DFT results

H2 on (CH3)3CN-precovered Mo(110) (2.9 (CH3)3CN/nm²), 1.75 nm² cell by r²SCAN+rVV10//rev-vdW-DF2 (remark: the same calculation in rev-vdW-DF2 missed its lab check on clean surfaces; an adsorbed state may be short-lived; it may split as it lands; the clean surface's cell may differ in width) => change in adsorption energy from the clean surface (positive if weaker) 0.02 eV
(101)-oriented α-cristobalite SiO2 capped with 4.9 Cl atoms per nm² of surface, tricarbonyl(trimethylenemethane)ruthenium adsorbed, 1.63 nm² cell, gas at 10 Pa by transition-state theory on rev-vdW-DF2//r²SCAN+rVV10 (remark: not checked against measurements) => log10 of the equilibrium fractional coverage by the intact molecule, ignoring reactions (250 °C) -10.6
TaSi2 (#180), Mn on the Ta site by optB86b-vdW on r²SCAN geometries => magnetic moment of Mn 1.03 μB
amorphous InGaZnO4 with 6.9 OH per nm², O atom (in HOZn; bonded to H and Zn, and to Zn of the surface) of the adsorbed product of the step O-ZnEt* + H2O → O-Zn(OH)* + C2H6 (earlier: ZnEt2 binds at O-H and loses Et as C2H6), coverage 0.86 per nm² by HSE06 ΔSCF on r²SCAN+rVV10 geometries (remark: its lab check passed, but had no case like this; one small patch, and a learned potential made the glass; the surface is metastable, as it has a lower form; the product may have lower forms) => core-level O 1s binding energy (from the vacuum level of the adsorbate-free surface, calibrated to one measured line) 536.70 eV, core-level O 1s binding-energy shift (relative to the substrate's own line) 2.17 eV
a-HfO2 (6.7 OH/nm²), reaction Ru(PhEt)(Et-chd) → Ru(PhEt)* + Et-chd (Ru(PhEt)(Et-chd) = (1-ethyl-1,4-cyclohexadiene)(ethylbenzene)ruthenium), 1.19 nm² cell by HSE06-D3(BJ)//r²SCAN+rVV10 (remark: not checked against measurements; one patch of a glass that a learned potential made) => reaction energy (from the separated reactants to the adsorbed products) 0.07 eV, reaction energy (from the separated reactants to the separated products) 1.05 eV, desorption energy of the gaseous product 0.98 eV
bare Si(001)-2×1, band of the bend of SiH bonded to two Cl and Ge (the higher in wavenumber of 2 such; one mode per cell) at the reacting site after the step SiH2Cl2(g) → SiHCl2* + H* (at the two atoms of one dimer (bare Ge and bare Ge)), 2.4 nm² cell by GGA-PBEsol (remark: the product may have lower forms) => harmonic wavenumber 736 cm-1
surface step CHCHC(O)CHC* + O* → CCHC(O)CHC* + OH* on the (0001) face of ruthenium by harmonic transition-state theory on RPBE//rev-vdW-DF2 => log10 of the forward rate constant in s⁻¹ (200 °C, per site at unit coverages) -1.3, log10 of the forward rate constant in s⁻¹ (300 °C, per site at unit coverages) 1.3, log10 of the forward rate constant in s⁻¹ (400 °C, per site at unit coverages) 3.1, log10 of the backward rate constant in s⁻¹ (300 °C, per site at unit coverages) 4.4
Ir(111), with a quarter layer of O in fcc hollows (2×2), N atom (bonded to 2 C and Hf; N-C 1.45 Å, N-Hf 2.09 Å) of intact adsorbed HfCp(NMe2)3, coverage 0.98 per nm² by RPBE ΔSCF on r²SCAN+rVV10 geometries (remark: its lab check passed, but had no case like this; the hole is probably overscreened in this small cell; a charge-transfer final state, so the main line may lie higher) => core-level N 1s binding energy (from the Fermi level, calibrated to one measured line) 397.38 eV
tetragonal WSi2 (I4/mmm) by optB88-vdW//rev-vdW-DF2 in VASP => energy of formation -0.2 eV/atom; vs experimental value: formation enthalpy -0.324 eV/atom (298 K)
V_O defect in amorphous In-Ga oxide, In/Ga = 1/2, 180-atom sample no. 5 by HISS + transition-state theory with r²SCAN prefactors (remark: a learned potential made the glass; not checked against measurements; the highest saddle's energy is only estimated) => log10 of the defect's diffusivity in cm²/s (at 100 °C, Fermi level at the conduction band minimum, with trapping at charge 0) -22.9, log10 of the defect's diffusivity in cm²/s (at 200 °C, Fermi level at the conduction band minimum, with trapping at charge 0) -18.5, log10 of the defect's diffusivity in cm²/s (at 300 °C, Fermi level at the conduction band minimum, with trapping at charge 0) -15.5, log10 of the defect's diffusivity in cm²/s (at 400 °C, Fermi level at the conduction band minimum, with trapping at charge 0) -13.5
rupture of the Si–H bond in SiHF2-H on reaction with F⁻ in aqueous medium, 3 further explicit waters, etchant at 1 mol/L, associative path by PBE0-D3(BJ)/SMD//B3LYP-D4 (remark: this method missed its lab check; the change with temperature is unreliable) => log10 of the Eyring rate per bond in s⁻¹ (80 °C, 1 mol/L of etchant) -0.1
CdSe (#186), IDB* configuration of the (11-20) inversion domain boundary, after sliding sideways from the ideal structure, repeated every 30 Å by TASK on r²SCAN geometries (remark: not checked against measurements; a shift away from the gap comes only from the repetition) => calculated band gap narrowing -0.017 eV, valence band edge relative to the perfect crystal's 0.008 eV, conduction band edge relative to the perfect crystal's 0.025 eV
the gas-phase protolysis NbBr5 + N2H4 → Nb(NH2NH)Br4 + HBr by ωB97X-D3(BJ) => transition-state entropy at 298 K and 1 bar (relative to the separated reactants, singlet path, step 1 of 2) -194.5 J/(mol K), zero-point contribution to the transition-state enthalpy (relative to the separated reactants, singlet path, step 1 of 2) 7.4 kJ/mol
3C-SiC (F-43m), W on C's site, charge +2, W relaxed off the site by HSE06 (remark: from a small supercell, whose images affect the defect strongly) => on-site force constant of W (softest direction) 18.3 eV/Å², on-site force constant of W (intermediate direction) 37.5 eV/Å², on-site force constant of W (stiffest direction) 37.5 eV/Å²
hydroxylated monoclinic ZrO2(-111) slab carrying 4.5 bridging OH groups per square nanometer, band of the O-H stretch of OH bonded to two Zr (one mode per cell) at the reacting site before the step O-H* + SiMe3(NMe2) → O-SiMe3* + HNMe2, 1.3 nm² cell by GGA-PBEsol (remark: not checked against measurements) => infrared intensity (per cell, field normal to the surface) 6.7 km/mol
adsorbate-free W(110), reacted BCl3 (split into BCl (on W) and 2 × Cl (on W)), coverage 0.88 per nm² by r²SCAN on r²SCAN+rVV10 geometries (remark: other products may be lower) => work function with the adsorbate 4.99 eV
clean (0001)-oriented α-Al2O3 surface, C atom (bonded to 3 H and C; one of 4 alike) of intact adsorbed SiH3(NiPr2), coverage 0.73 per nm² by PBEsol ΔSCF on r²SCAN+rVV10 geometries (remark: not checked against measurements; at best metastable, as a reacted form is lower) => core-level C 1s binding-energy shift (relative to C bonded to 3 H and C in gaseous SiH3(NiPr2)) -0.55 eV
gaseous TeHCl, name: chlorohydridotellurium by ωB97X-D3(BJ) => harmonic wavenumber (mode 1 of 3 in ascending order) 397 cm-1, harmonic wavenumber (mode 2 of 3 in ascending order) 688 cm-1, harmonic wavenumber (mode 3 of 3 in ascending order) 2199 cm-1
gaseous RhCp(CNMe), name: (cyclopentadienyl)(methyl isocyanide)rhodium by ωB97M-V//ωB97X-D3(BJ) (remark: a ground state's spin is unsure) => change in the cation's energy on relaxing from the neutral's geometry -0.32 eV, change in the anion's energy on relaxing from the neutral's geometry -0.58 eV
Sn (#141), shear displacement by [100] across the (010) plane by PBEsol on r²SCAN geometries (remark: not checked against measurements) => unstable stacking fault energy (relaxed only along the normal) 284 mJ/m²
Zn5Ca (#191), r2SCAN structure by LAK + Boltzmann transport with a constant mean free path (remark: the same calculation in r2SCAN missed its lab check) => ordinary weak-field Hall coefficient at 295 K (negative if electron-like) (field along a) 1.75 ×10⁻¹⁰ m³/C, ordinary weak-field Hall coefficient at 295 K (negative if electron-like) (field along c) 0.556 ×10⁻¹⁰ m³/C, ordinary weak-field Hall coefficient at 295 K (negative if electron-like) (averaged over directions) 1.35 ×10⁻¹⁰ m³/C
bare TiN(100), MoCl5 adsorbed on a full inhibitor layer of 1,3-dimethylimidazol-2-ylidene (bound by IMe → C5H7N2* + ½ H2; 3.4 per nm²), 1.78 nm² cell by transition-state theory on rev-vdW-DF2//r²SCAN+rVV10 (remark: not checked against measurements; with estimated vibrations) => Arrhenius activation energy of molecular desorption (400 °C) 3.68 eV, log10 of the rate constant of molecular desorption in s⁻¹ (250 °C) -16.2, log10 of the rate constant of molecular desorption in s⁻¹ (400 °C) -8.3, log10 of the rate constant of molecular desorption in s⁻¹ (550 °C) -3.3
gaseous Ti(OtBu), name: (tert-butoxo)titanium by B2GP-PLYP-D3(BJ)//ωB97X-D3(BJ) (remark: not checked against measurements) => anion vertical detachment energy 0.78 eV
ZrHfO4 (#7), Cr on the Hf site, an ordered alloy, in its lowest form at each charge by HSE06 (remark: not checked against measurements) => transition level above valence band (-1/-2) 4.22 eV, pressure coefficient of the transition level's height above the valence band (-1/-2) 25 meV/GPa, pressure coefficient of the transition level's depth below the conduction band (-1/-2) -15 meV/GPa
splitting of chemisorbed AlHCl into adsorbed AlH and a chlorine adatom on Al-terminated Al3Ta(110) by rev-vdW-DF2 (remark: this method puts whole depositions too far uphill) => reaction energy (each species adsorbed separately) 0.46 eV
AlHF(ads) → AlH(ads) + F(ads) on IrAl(110) with mixed Al/Ir termination by rev-vdW-DF2 (remark: this method puts whole depositions too far uphill; a bond is so stretched that an adsorbate may be little more than its pieces) => reaction energy (each species adsorbed separately) 1.57 eV
Pt(111) with 3.7 F per nm² on its terrace, etch step *PtF + *F → PtF2(g) (the Pt is an adatom, and takes F from the terrace), 1.07 nm² cell by RPBE//r²SCAN+rVV10 (remark: not checked against measurements; its electronic state is in doubt) => reaction energy (to the adsorbed product in its lowest form found) -0.05 eV
clean copper (111) surface, Hf(NO3)4 adsorbed on a full inhibitor layer of butanethiol (bound by BuSH → C4H9S* + ½ H2; 6.1 per nm²), 1.48 nm² cell, gas at 10 Pa by transition-state theory on r²SCAN+rVV10 (remark: not checked against measurements; with estimated vibrations) => log10 of the equilibrium fractional coverage by the intact molecule, ignoring reactions (250 °C) -8.3
layered hexagonal AlN doped with 16.7 cat% B, held flat, stress-free, one quasi-random Al40B8N48 cell by LDA (remark: not checked against measurements) => energy relative to the wurtzite phase 290.1 meV per formula unit